Simulation summary

r²SCAN+rVV10//rev-vdW-DF2 run on cubic Mo(321) slab (Im3̄m) (remark: not checked against measurements) finished: WF = 4.31 eV; vs experimental value: work function = 4.14 eV ((321) face, relative to emitter average, field emission)
DFT-PBEsol run on Rh(111) under 3% of biaxial tension finished: WF = 5.21 eV
RPBE on rescaled PBEsol geometries run on Ru (P63/mmc), (30-34) surface, unreconstructed, terrace ending in a close pair of planes, vicinal to (10-11), second lowest-energy edge termination in PBEsol, whose least coordinated atom is Ru with 7 neighbours (remark: not checked against measurements) finished: WF = 4.58 eV; vs experimental value: Ru (hexagonal close packed, P63/mmc): work function = 4.71 eV
DFT-PBEsol run on Ir(111) with W in a quarter of its top layer (remark: the added element's arrangement is assumed) finished: WF = 5.51 eV